Simulation summary

Zr<sub>9</sub>SnO<sub>20</sub> (space group C2/m) by r²SCAN => shear modulus G 98 GPa, modulus of elasticity in tension 255 GPa
Ba<sub>2</sub>CuGe<sub>2</sub>O<sub>7</sub> (space group P-42<sub>1</sub>m) by HSE06 => calculated lowest direct bandgap 3.98 eV
KVSi<sub>2</sub>O<sub>6</sub> (space group C2/c) by r²SCAN+U => calculated electronic band gap 1.49 eV
CsW2O6 (space group Fd-3m) by PBEsol => shear modulus G 88 GPa, modulus of elasticity in tension 215 GPa
SrCu<sub>2</sub>GeS<sub>4</sub> (space group I-42m) by DD-r²SCANH with spin-orbit coupling => energy by which the lowest direct gap exceeds the band gap with the DD-r2SCANH functional 0.00 eV
CsAcHgTe<sub>3</sub> (space group Cmcm) by HSE06 => calculated electronic band gap 1.83 eV
MgPd<sub>2</sub>Sb (space group Fm-3m), compare: mixture by PBEsol => volume V from the PBE functional revised for solids (PBEsol) 16.80 Å³/atom, energy of formation ΔE<sub>f</sub> (GGA-PBEsol) -0.613 eV per atom
HoTa<sub>3</sub>O<sub>9</sub> (space group P2<sub>1</sub>/m) by DD-r²SCANH (remark: 4f levels left out) => energy by which the lowest direct gap exceeds the band gap with the DD-r2SCANH functional 0.14 eV